| compound | symmetry | case | theory | remark | result |
|---|---|---|---|---|---|
| Hf₄TiSe₁₀ | C2/m | nanosheet, 2-layer | r2SCAN+D3(BJ) | - | conduction band minimum below the vacuum level 5.4 eV |
| SiGe₃C₄ | Pm3̄m | - | MACE-MPA-0 (machine-learned potential) | - | Hill shear modulus 116.8 GPa; polycrystalline Young's modulus (Hill) 289.8 GPa |
| Ti2GaSi | - | (010) film, about 10 Å thick (on the ordered crystal's own axes) | PBEsol | doubtful: a missing or small moment may come from starting with too little spin, or none | work function 4.3 eV |
| La₄HfZr₃O₁₄ | R3̄m | - | r2SCAN | - | hole effective mass m_h* harmonically averaged over directions 0.888 m₀; Hill shear modulus 90.59 GPa; polycrystalline Young's modulus (Hill) 231.0 GPa; largest normal-mode wavenumber at the simulation cell's Brillouin-zone center 748.1 cm⁻¹; La₂Zr₂O₇–La₂Hf₂O₇ mixing energy (Fd3̄m endmembers as reference) 0.104 meV atom⁻¹; Poisson's ratio (Hill) 0.275 |
| Ga₄Se₃S | - | nanosheet | r2SCAN | doubtful | ionization energy 6.2 eV |
| PdNiSi2 | Pmn21 | (010) surface, 5.4 Å film | PBEsol | - | DOS near E_F (about ±0.2 eV) 0.663 states/eV per atom |
| SnZnSe₂ | R3m | - | PBEsol+D3 | - | formation energy from the elements -0.3 eV per atom |
| HfZrSnSe₆ | P3m1 | neutral vacancy on the tin sublattice, 36 atoms per supercell | LAK | - | net spin magnetic moment per cell 3.901 μ_B; largest local magnetic moment (spin contribution) 0.445 μ_B |
| Zn₄Se₂STe | Pmm2 | - | PET-MAD-S 1.6 (machine-learned potential) | - | elastic-constant Debye temperature T_D 277.4 K |
| In₄Se₃S | Pm | nanosheet, 1-layer-thick film | r2SCAN+D3(BJ) | doubtful | conduction band minimum below the vacuum level 4.2 eV |
| layered alpha-lithium metaaluminate | - | substitutional cadmium on the lithium site, substituted fraction x = 1/16 | LDA | - | net spin magnetic moment per cell 0.924 μ_B; largest local magnetic moment (spin contribution) 0.246 μ_B |
| Ti4Al2CN | P-3m1 | neutral Al vacancy, 32-atom cell, from the pure elements | PET-OMat-S (machine-learned potential) | - | energy of formation 2.7 eV |
| PtNiCuAl₃ | P4mm | - | SevenNet-l3i5 (machine-learned potential) | - | lowest ω_opt(Γ) (< 0 if imaginary) 59.08 cm⁻¹ |
| GaAl₃N₄ (112̄0) | R3̄m | d_slab = 4.4 Å | PBE | - | avg. NN distance r_NN 2.002 Å; slab thickness between the outermost nuclei 3.031 Å; minimum atomic pair distance r_min 1.967 Å |
| VW | Cmmm | (010) surface, 4.4 Å film | PBEsol | - | avg. NN distance r_NN 2.530 Å; slab thickness between the outermost nuclei 2.088 Å; minimum atomic pair distance r_min 2.468 Å |
| Li₈HfO₆ | R3̄ | - | PBEsol | - | V/N 9 Å3/atom |
| TaNbV₂O₁₀ | Pm | - | PBEsol | doubtful: it relaxed to a cell whose proportions differ from the given one's by over 8% | conduction-band effective mass 1.41 m₀ |
| KSnAs (101̄0) | P6₃mc | d_slab = 3.6 Å | r2SCAN | - | avg. NN distance r_NN 2.796 Å; slab thickness between the outermost nuclei 4.090 Å; minimum atomic pair distance r_min 2.605 Å |
| dhcp copper (0001) | - | d_slab = 14.5 Å | LDA (VWN) | - | DOS near E_F (about ±0.2 eV) 0.329 states/eV per atom |
| MgInAl₁₀ | C2/m | - | BLYP | - | DOS near E_F (about ±0.4 eV) 0.389 states/eV per atom |
| Ga₃AlN₄ | C2/m | - | SevenNet-l3i5 (machine-learned potential) | - | V/N 9 Å3/atom |
| Li3Ga2AlS5O | Cm | - | PBEsol | - | Li₃Ga₂AlO₆–Li₃Ga₂AlS₆ mixing energy (C2/m endmembers as reference) 73.88 meV atom⁻¹ |
| cubic BaCl2 | Fm-3m | (111) surface, 4.3 Å film | PBEsol | - | ionization energy 7.0 eV |
| Hf₃ZrO₈ | I4̄2m | - | HSE06@PBE | - | calculated largest energy gap near the Fermi level 6.408 eV; calculated HOMO-LUMO gap 6.408 eV |
| ZrTiNb | P6̄m2 | - | LAK | doubtful: it includes the strain energy of another functional's geometry | ZrTi₂–ZrNb₂ mixing energy (P6̄m2 endmembers as reference) 28.57 meV atom⁻¹ |
| hafnium titanate (001) | P2/c | d_slab = 5.1 Å | WC | - | ionization energy 5.9 eV |
| Fe3Ge2 | P-6m2 | (11-20) surface, 7.9 Å film | PBEsol | - | DOS near E_F (about ±0.2 eV) 0.951 states/eV per atom; degree of spin polarisation around E_F -30.39 %; largest local magnetic moment (spin contribution) 2.123 μ_B |
| CoAu (110) | P4/mmm | d_slab = 9.8 Å | PBE | - | avg. NN distance r_NN 2.632 Å; slab thickness between the outermost nuclei 8.031 Å; minimum atomic pair distance r_min 2.545 Å |
| Sc₃Al₂N₅ (010) | Immm | d_slab = 8.9 Å | r2SCAN | - | conduction band minimum below the vacuum level 2.8 eV |
| Au | Fm-3m | Al substituting for Au, 1 in 27 | PBE+D3(BJ) | doubtful | DOS near E_F (about ±0.4 eV) 0.257 states/eV per atom |
| tungsten telluride | Pmn2₁ | substitutional iodine on the tellurium site (site 3 of 4), substituted fraction x = 1/16 | optB88-vdW | - | DOS near E_F (about ±0.4 eV) 0.308 states/eV per atom |
| MoRu (112̄0) | P6̄m2 | d_slab = 5.5 Å | PBEsol | - | avg. NN distance r_NN 2.567 Å; slab thickness between the outermost nuclei 3.774 Å; minimum atomic pair distance r_min 2.558 Å |